First-principles data

With G0W0@r2SCAN, we obtain for orthorhombic Bi1 I2 La1 O2 in Pmma a calculated band gap by G0W0 of 4.12 eV.

Calculations on orthorhombic strontium tin oxide (SrSnO2) in Pmmn with G0W0@r2SCAN yield a calculated band gap by G0W0 of 2.43 eV.

Calculations on Bi2GeO5 in Cmc21 with G0W0@r2SCAN yield a calculated band gap by G0W0 of 4.14 eV. Measurements on Bi2GeO5 (orthorhombic, Cmc21) find an optical gap of 3.35 eV (powder, nanostructure, from absorption edge near 370 nm, nanosheet microflowers, UV-vis diffuse reflectance).

Calculations on YVO4 in I41/amd (against: water) with G0W0@r2SCAN yield a calculated band gap by G0W0 of 5.21 eV. In experiments on it, the band gap is 3.8 eV.

Calculations on orthorhombic sodium mercury telluride (Na2HgTe2) in Ibam (atoms: as cut) with G0W0@r2SCAN yield a calculated band gap by G0W0 of 1.57 eV.

Calculations on Ag2BeSiS4 in I-4 with G0W0@r2SCAN yield a calculated band gap by G0W0 of 3.61 eV.

With G0W0@r2SCAN, we obtain for orthorhombic Al1 Cd1 Sb1 Se1 in Pca21 a calculated band gap by G0W0 of 2.01 eV.

Calculations on orthorhombic Ag(C5H5N)(SCN) in P212121 with G0W0@r2SCAN yield a calculated band gap by G0W0 of 4.71 eV.